Computed values

Formula & Space group & lab value & Functional & Energy of formation [eV per atom] \\
\hline
YPt₂Al₉ & I4₁/amd, no. 141 & - & r²SCAN & -0.56 \\
NiPt₁₅Zn₄ & P4/mmm, no. 123 & - & r²SCAN & -0.31 \\
SrHfO3 & R-3 & SrHfO3 (monoclinic): formation enthalpy -1827 kJ/mol & r²SCAN & -3.57 \\
Na₂Au₃TlAs₂ & R-3m, no. 166 & - & r²SCAN & -0.34 \\
RbLiZnO₂ & I-4m2, no. 119 & - & r²SCAN & -1.68 \\
Rh₇SnBi₂Te₂ & C2/m, no. 12 & - & r²SCAN & -0.23 \\
HfCuGa2 & P4/mmm & - & r²SCAN & -0.40 \\
CaAsI & P2₁/m, no. 11 & - & r²SCAN+rVV10 & -1.37 \\
Cs₂NbIBr₅ & I4mm, no. 107 & - & r²SCAN+rVV10 & -1.52 \\
ordered CuInTe₀.₅S₁.₅ & C2, no. 5 & - & r²SCAN & -0.54 \\
Na2AuSb & Cmcm & - & r²SCAN+rVV10 & -0.51 \\
MgIrAl₅ & P4/mmm, no. 123 & - & r²SCAN & -0.38 \\
CaAg(CO₃)₂ & C2/c, no. 15 & - & r²SCAN & -1.64 \\
Cs₄AsBr & C2/c, no. 15 & - & r²SCAN+rVV10 & -0.95 \\
CsI₇Br₁₂ & P-1, no. 2 & - & r²SCAN+rVV10 & -0.21 \\
Ba6IrPtAu2 & R3 & - & r²SCAN & -0.55 \\
Rb₄PbNp₃O₁₂ & Im-3m, no. 229 & - & r²SCAN & -2.66 \\
Ba₃Fe₂PtO₉ & P-3m1, no. 164 & - & r²SCAN+U & -2.06 \\
ordered Ba₀.₈Sr₀.₂Mg & P4/mmm, no. 123 & - & r²SCAN & -0.05 \\
ZrMn4B2 & Cmmm & - & r²SCAN & -0.35 \\
Sc6GaS4 & Cmcm & - & r²SCAN & -1.70 \\
Rb₂MnNp₂S₆ & C2/m, no. 12 & - & r²SCAN+rVV10 & -1.64 \\
Mg₂Ag₃Sn₂ & Immm, no. 71 & - & r²SCAN & -0.05 \\
Nb2C & Pnnm & Nb2C (β): formation enthalpy -195 kJ/mol (298.15 K) & r²SCAN & -0.58 \\
MgPdAuIn & F-43m, no. 216 & - & r²SCAN & -0.56 \\
Y₂PI₂ & P-3m1, no. 164 & - & r²SCAN+rVV10 & -1.77 \\
Ir₂Cu & P-3m1, no. 164 & - & r²SCAN & 0.06 \\
Zr₅NiSb₃ & P6₃/mcm, no. 193 & - & r²SCAN & -0.80 \\
BaGa₂Cl₈ & P2/c, no. 13 & - & r²SCAN+rVV10 & -1.86 \\
K₂AgCu₂Cl₆ & C2/m, no. 12 & - & r²SCAN+U+rVV10 & -1.22 \\
UNpFeIr & F-43m, no. 216 & - & r²SCAN & -0.38 \\
BaO & P63/mmc & BaO (Fm-3m): formation enthalpy -553.5 kJ/mol & r²SCAN+rVV10 & -2.76 \\